Calculated properties

MgIr4 (space group I4/m)
functional: PBEsol
formation energy: -0.10 eV/atom

Na2Pd (space group I4/mcm)
functional: r2SCAN
formation energy: -0.08 eV/atom

YMgAu2 (space group Fm-3m)
functional: PBE
formation energy: -0.79 eV/atom

In2Pb4Sn (space group R-3m)
functional: LDA
formation energy: 0.02 eV/atom